ZrV2N4 (Cmcm) | DFT-HSE06 | mean atomic volume: 9.5 Å³/atom
MoNb2Se2Te4 (P3m1, No. 156), Se-site P (site 2 of 2), x_P = 25% | rVV10 | near-Fermi-level density of states (DOS, window half-width ≈ 0.4 eV): 0.628 states/eV per atom
copper bismuth sulfide (Cu3BiS4) (Pmn2_1, No. 31), Bi-site Sn, substituted fraction x = 1/4 | PET-MAD-S 1.6 (machine-learned potential) | substitution energy E_sub: -1.11 eV
BaZrAs2O8 (C2/m), Ge substituting for As, 1 in 8 | DFT-PBEsol (remark: doubtful: two programs disagree under PBEsol) | substitution energy E_sub: 1.19 eV
Al4As3InP2 (Cm, No. 8) | SCAN+rVV10 | direction-averaged hole mass mh (harmonic mean): 0.298 mₑ
Sr2NH (R-3m), neutral Sr vacancy, 28-atom cell | SOGGA11-X | theoretical occupied-unoccupied gap: 2.238 eV | net μ_spin per cell: 2 Bohr magnetons | highest spin magnetic moment among all atomic sites: 0.448 Bohr magnetons
AuLaSSrTe2 (Cmcm, No. 63), (0 1 0)-oriented surface, 21.6 Å thin film | DFT-HSE06 | theoretical min. direct gap: 1.349 eV
AsCuO4 (I-4, No. 82) | DD-RSH-CAM (remark: doubtful) | theoretical maximum gap around the Fermi energy: 3.575 eV
Ba3SiO5 (tribarium silicate) (P-43m, No. 215), neutral O vacancy (4-fold site), 36-atom simulation cell | DFT-HSE06 | theoretical maximum gap around the Fermi energy: 3.034 eV | theoretical occupied-unoccupied gap: 3.034 eV
potassium magnesium gold selenide (KMgAuSe2) (P2/c, No. 13), neutral Mg self-interstitial, 30-atom simulation cell | RS-DDH | theoretical maximum gap around the Fermi energy: 2.872 eV | theoretical occupied-unoccupied gap: 2.872 eV
tin mercury sulfide (SnHg3S4) (P-43m, No. 215) | PET-OMat-S (machine-learned potential) | mean atomic volume: 28.8 Å³/atom
rock-salt lanthanum antimonide (Fm-3m, No. 225), neutral La vacancy, 32-atom simulation cell | v2-sregTM | near-Fermi-level density of states (DOS, window half-width ≈ 0.4 eV): 0.426 states/eV per atom